Calculations on a (120)-oriented surface of BaLaAlO4 in P2_12_12_1 with r2SCAN yield an E_surf of 1.05 J m-2.

Calculations on a (100)-oriented surface of HoFe4Al8 in I4/mmm with r2SCAN yield an E_surf of 1.66 J m-2.

With r2SCAN, we obtain for the (001) surface of W2Al3Ge in P1 an E_surf of 1.90 J m-2.

Calculations on a (001)-oriented surface of ordered Na0.75Li0.25 in Immm with r2SCAN yield an E_surf of 0.27 J m-2.

With r²SCAN+rVV10, we obtain for the (20-21) surface of Ti2ZnN in P63/mmc an E_surf of 2.18 J m-2.

Calculations on a (100)-oriented surface of defect chalcopyrite ZnIn2Se4 with r²SCAN+rVV10 yield an E_surf of 0.62 J m-2.

With r2SCAN, we obtain for a (103)-oriented surface of Li2CuO2 in Immm an E_surf of 0.85 J m-2.

With r2SCAN, we obtain for a (112)-oriented surface of SrCdGa3 in I-4m2 an E_surf of 0.77 J m-2.

Calculations on a (10-3)-oriented surface of Sb3AsTe6 in P2_1/m with r²SCAN+D4 yield an E_surf of 0.18 J m-2.

With r2SCAN, we obtain for a (111)-oriented surface of Ca2MoO5 in C2 an E_surf of 0.77 J m-2.

Calculations on a (001)-oriented surface of Ca2CdZn2Se5 in I-4m2 with r²SCAN+rVV10 (remark: may be polar) yield an E_surf of 1.73 J m-2.

With r2SCAN, we obtain for a (0001)-oriented surface of ThHg2 in P6_3/mmc an E_surf of 1.24 J m-2.

With r²SCAN+rVV10, we obtain for a (130)-oriented surface of HfTi2O in Cmmm an E_surf of 2.56 J m-2.

With r²SCAN+rVV10, we obtain for a (203)-oriented surface of BiSnSe2Br in C2/m an E_surf of 0.26 J m-2.

Calculations on a (101)-oriented surface of ordered Ba2GeTe2.5Se1.5 in P1 with r²SCAN+rVV10 yield an E_surf of 0.37 J m-2.

Calculations on a (001)-oriented surface of CuTa2S4 in Pmn2_1 with r²SCAN+rVV10 yield an E_surf of 0.81 J m-2.